* cubic Si (space group No. 227), Ni_Si at the perfect screw dislocation, Burgers vector 1/2⟨110⟩, line along ⟨110⟩, core structure: glide set, reconstructed with a double period, one defect per 15.4 Å of line: r2SCAN meta-GGA (remark: this method missed its lab check) binding energy to the dislocation (positive = attractive) for a mid-gap Fermi level, charge state 0 at the core and -1 in the bulk 1.52 eV, segregation energy to the dislocation for charge state 0, sign chosen so that positive means attraction 1.49 eV